Calculations on La2Pt4Sb3As (space group P-4m2) with r²SCAN yield an EFG tensor eigenvalue V_zz for La of -2.07 ×10²¹ V/m², an EFG asymmetry parameter η at the La site of 0.53, an abs(C_Q) for La of 10.3 MHz, a highest nuclear quadrupole resonance frequency of lanthanum of 2.15 MHz, an EFG tensor eigenvalue V_zz for As of -7.47 ×10²¹ V/m² and an EFG asymmetry parameter η at the As site of 0.00.
Calculations on Sc4Rh2CuIn (space group R-3m) with r²SCAN yield an EFG tensor eigenvalue V_zz for In of -1.06 ×10²¹ V/m², an EFG asymmetry parameter η at the In site of 0.00, an abs(C_Q) for In of 19.7 MHz and a highest nuclear quadrupole resonance frequency of indium of 3.29 MHz.